## pristine Mo(110), reaction MoO2Cl2 → MoO2Cl* + Cl* at a full inhibitor layer of trimethoxy(phenyl)silane (bound by SiPh(OMe)3 → SiC9H13O3* + ½ H2; 1.3 per nm²), lateral cell area: 1.54 nm²
r2SCAN+rVV10 results
remark: an unconfirmed saddle
Bader charge on the reacting Cl atom in the transition state: -0.66 e